Simulation summary

crystal; symmetry; case; theory; remark; result
LaPtIn; P-62m; relaxed using the r2SCAN functional; LAK + Boltzmann transport with a constant relaxation time; the same calculation in r2SCAN missed its lab check on Hall coefficients for a constant mean free path; "ordinary Hall coefficient R0 at 295 K in a weak field parallel to a (negative for electron-like carriers) 2.29 ×10⁻¹⁰ m³/C; low-field ordinary Hall coefficient RH at 295 K for B ∥ c 12.0 ×10⁻¹⁰ m³/C; ordinary Hall coefficient R0 in the weak-field limit at 295 K, averaged over directions (negative for electron-like carriers) 5.53 ×10⁻¹⁰ m³/C"
ScNiGe; Pnma; r2SCAN cell and atomic positions, with c > a > b; HSE06 + Boltzmann transport with a constant mean free path; "the same calculation in r2SCAN missed its lab check; so anisotropic that a polycrystal's value can lie far from the mean"; "ordinary Hall coefficient R0 at 295 K in a weak field parallel to a (negative for electron-like carriers) 3.62 ×10⁻¹⁰ m³/C; ordinary low-field Hall coefficient RH for B ∥ b at 295 K (negative for electrons) 2.68 ×10⁻¹⁰ m³/C; low-field ordinary Hall coefficient RH at 295 K for B ∥ c 1.72 ×10⁻¹⁰ m³/C; ordinary Hall coefficient R0 in the weak-field limit at 295 K, averaged over directions (negative for electron-like carriers) 2.67 ×10⁻¹⁰ m³/C"
LuRuGe; Pnma; r2SCAN cell and atomic positions, with c > a > b; PBEsol + Boltzmann transport with a constant relaxation time; "the same calculation in r2SCAN missed its lab check on Hall coefficients for a constant mean free path; so anisotropic that a polycrystal's value can lie far from the mean"; "ordinary Hall coefficient R0 at 295 K in a weak field parallel to a (negative for electron-like carriers) 1.89 ×10⁻¹⁰ m³/C; ordinary low-field Hall coefficient RH for B ∥ b at 295 K (negative for electrons) 4.42 ×10⁻¹⁰ m³/C; low-field ordinary Hall coefficient RH at 295 K for B ∥ c 4.70 ×10⁻¹⁰ m³/C; ordinary Hall coefficient R0 in the weak-field limit at 295 K, averaged over directions (negative for electron-like carriers) 3.67 ×10⁻¹⁰ m³/C"
YAgPb; P-62m; relaxed using the r2SCAN functional; r2SCAN+SOC + Boltzmann transport with a constant mean free path; "the same calculation in r2SCAN missed its lab check; so anisotropic that a polycrystal's value can lie far from the mean"; "ordinary Hall coefficient R0 at 295 K in a weak field parallel to a (negative for electron-like carriers) -61.7 ×10⁻¹⁰ m³/C; low-field ordinary Hall coefficient RH at 295 K for B ∥ c 71.2 ×10⁻¹⁰ m³/C; ordinary Hall coefficient R0 in the weak-field limit at 295 K, averaged over directions (negative for electron-like carriers) -17.4 ×10⁻¹⁰ m³/C"
Nb3Te4; P63/m; r2SCAN structure; HSE06 + Boltzmann transport with a constant relaxation time; "the same calculation in r2SCAN missed its lab check on Hall coefficients for a constant mean free path; without dispersion, so weakly bound layers or chains may lie too far apart; a component's sign depends on the scattering that is assumed; so anisotropic that a polycrystal's value can lie far from the mean; numerically unsure, as it hardly conducts in one direction"; "ordinary Hall coefficient R0 at 295 K in a weak field parallel to a (negative for electron-like carriers) -10.8 ×10⁻¹⁰ m³/C; low-field ordinary Hall coefficient RH at 295 K for B ∥ c -94.4 ×10⁻¹⁰ m³/C; ordinary Hall coefficient R0 in the weak-field limit at 295 K, averaged over directions (negative for electron-like carriers) -38.7 ×10⁻¹⁰ m³/C"
beta-NbPt3; -; r²SCAN geometry, a < b < c setting; r2SCAN+SOC + Boltzmann transport with a constant relaxation time; "the same calculation in r2SCAN missed its lab check on Hall coefficients for a constant mean free path; the mean Hall coefficient's sign depends on the scattering that is assumed; so anisotropic that a polycrystal's value can lie far from the mean"; ordinary Hall coefficient R0 in the weak-field limit at 295 K, averaged over directions (negative for electron-like carriers) -0.392 ×10⁻¹⁰ m³/C
MgCu2 Laves phase; -; relaxed using the r2SCAN functional; PBEsol + Boltzmann transport with a constant mean free path; the same calculation in r2SCAN missed its lab check; normal Hall coefficient at 295 K (low field, negative for n-type conduction) -2.02 ×10⁻¹⁰ m³/C
AlB2-type BaGa2; -; relaxed using the r2SCAN functional; PBEsol + Boltzmann transport with a constant relaxation time; "the same calculation in r2SCAN missed its lab check on Hall coefficients for a constant mean free path; the mean Hall coefficient's sign depends on the scattering that is assumed; so anisotropic that a polycrystal's value can lie far from the mean"; "ordinary Hall coefficient R0 at 295 K in a weak field parallel to a (negative for electron-like carriers) -9.72 ×10⁻¹⁰ m³/C; low-field ordinary Hall coefficient RH at 295 K for B ∥ c 43.1 ×10⁻¹⁰ m³/C; ordinary Hall coefficient R0 in the weak-field limit at 295 K, averaged over directions (negative for electron-like carriers) 7.88 ×10⁻¹⁰ m³/C"
BaAl2Ge2; Pnma; r2SCAN cell and atomic positions, with c > a > b; r2SCAN+SOC + Boltzmann transport with a constant mean free path; "the same calculation in r2SCAN missed its lab check; its Fermi surface is small, so slight doping could change this greatly; the mean Hall coefficient's sign depends on the scattering that is assumed; so anisotropic that a polycrystal's value can lie far from the mean"; "ordinary Hall coefficient R0 at 295 K in a weak field parallel to a (negative for electron-like carriers) 167 ×10⁻¹⁰ m³/C; ordinary low-field Hall coefficient RH for B ∥ b at 295 K (negative for electrons) 58.4 ×10⁻¹⁰ m³/C; low-field ordinary Hall coefficient RH at 295 K for B ∥ c -114 ×10⁻¹⁰ m³/C; ordinary Hall coefficient R0 in the weak-field limit at 295 K, averaged over directions (negative for electron-like carriers) 37.0 ×10⁻¹⁰ m³/C"
BaPd2Bi2; P21/m; r2SCAN cell and atomic positions, with c > a > b; HSE06 + Boltzmann transport with a constant mean free path; "the same calculation in r2SCAN missed its lab check; without dispersion, so weakly bound layers or chains may lie too far apart; so anisotropic that a polycrystal's value can lie far from the mean"; ordinary Hall coefficient R0 in the weak-field limit at 295 K, averaged over directions (negative for electron-like carriers) 0.648 ×10⁻¹⁰ m³/C
Lu3Ir; Pnma; at the r2SCAN equilibrium geometry, lattice constants ordered c < a < b; r2SCAN + Boltzmann transport with a constant mean free path; "this method missed its lab check; the mean Hall coefficient's sign depends on the scattering that is assumed; the bands' parts of the mean Hall coefficient nearly cancel, so unequal scattering could change even its sign"; "ordinary Hall coefficient R0 at 295 K in a weak field parallel to a (negative for electron-like carriers) -5.99 ×10⁻¹⁰ m³/C; ordinary low-field Hall coefficient RH for B ∥ b at 295 K (negative for electrons) 3.08 ×10⁻¹⁰ m³/C; low-field ordinary Hall coefficient RH at 295 K for B ∥ c -2.71 ×10⁻¹⁰ m³/C; ordinary Hall coefficient R0 in the weak-field limit at 295 K, averaged over directions (negative for electron-like carriers) -1.87 ×10⁻¹⁰ m³/C"
KCu2Se2; I4/mmm; relaxed using the r2SCAN functional; r2SCAN + Boltzmann transport with a constant mean free path; "this method missed its lab check; so anisotropic that a polycrystal's value can lie far from the mean"; "ordinary Hall coefficient R0 at 295 K in a weak field parallel to a (negative for electron-like carriers) 5.94 ×10⁻¹⁰ m³/C; low-field ordinary Hall coefficient RH at 295 K for B ∥ c 2.59 ×10⁻¹⁰ m³/C; ordinary Hall coefficient R0 in the weak-field limit at 295 K, averaged over directions (negative for electron-like carriers) 4.83 ×10⁻¹⁰ m³/C"
Ca2Cu2Ga; Immm; r²SCAN geometry, a < b < c setting; r2SCAN+SOC + Boltzmann transport with a constant relaxation time; "the same calculation in r2SCAN missed its lab check on Hall coefficients for a constant mean free path; the mean Hall coefficient's sign depends on the scattering that is assumed; so anisotropic that a polycrystal's value can lie far from the mean"; "ordinary Hall coefficient R0 at 295 K in a weak field parallel to a (negative for electron-like carriers) -2.81 ×10⁻¹⁰ m³/C; ordinary low-field Hall coefficient RH for B ∥ b at 295 K (negative for electrons) 0.842 ×10⁻¹⁰ m³/C; low-field ordinary Hall coefficient RH at 295 K for B ∥ c 1.41 ×10⁻¹⁰ m³/C; ordinary Hall coefficient R0 in the weak-field limit at 295 K, averaged over directions (negative for electron-like carriers) -0.184 ×10⁻¹⁰ m³/C"
Hf2SnC MAX phase; P63/mmc; r2SCAN structure; PBEsol + Boltzmann transport with a constant mean free path; the same calculation in r2SCAN missed its lab check; "ordinary Hall coefficient R0 at 295 K in a weak field parallel to a (negative for electron-like carriers) -1.37 ×10⁻¹⁰ m³/C; low-field ordinary Hall coefficient RH at 295 K for B ∥ c -1.46 ×10⁻¹⁰ m³/C; ordinary Hall coefficient R0 in the weak-field limit at 295 K, averaged over directions (negative for electron-like carriers) -1.40 ×10⁻¹⁰ m³/C"
Ca3Pb; Pm-3m; relaxed using the r2SCAN functional; PBEsol + Boltzmann transport with a constant relaxation time; "the same calculation in r2SCAN missed its lab check on Hall coefficients for a constant mean free path; it has a gap, or nearly one, in some functional, so may be no metal; the lattice has imaginary phonons at 295 K in one or more functionals"; normal Hall coefficient at 295 K (low field, negative for n-type conduction) -70.2 ×10⁻¹⁰ m³/C
Li5Tl2; R-3m; r2SCAN structure; PBEsol + Boltzmann transport with a constant mean free path; "the same calculation in r2SCAN missed its lab check; a component's sign depends on the scattering that is assumed"; "ordinary Hall coefficient R0 at 295 K in a weak field parallel to a (negative for electron-like carriers) 1.07 ×10⁻¹⁰ m³/C; low-field ordinary Hall coefficient RH at 295 K for B ∥ c 1.08 ×10⁻¹⁰ m³/C; ordinary Hall coefficient R0 in the weak-field limit at 295 K, averaged over directions (negative for electron-like carriers) 1.07 ×10⁻¹⁰ m³/C"